Computed values

compound & symmetry & case & theory & remark & substitutional energy [eV] \\
\hline
Al$_{13}$Ba$_{7}$ & P$\bar{3}$m1, no. 164 & aluminum-site indium (11-fold site), 1 in 26 & optPBE-vdW & doubtful: it includes the strain energy of another functional's geometry & -0.07 \\
CuAlSTe & Cc & I substituting for Te, 1 in 10 & HSE06 & doubtful: it includes the strain energy of another functional's geometry & 2.13 \\